formula, symmetry, theory, remark, result
Zn2CuPdBa4, P-6m2, rVV10, without LO-TO splitting, ω_max(Γ) 161 1/cm
SnPbSSe, P2/m, GGA-PBEsol, -, E_f -0.48 eV per atom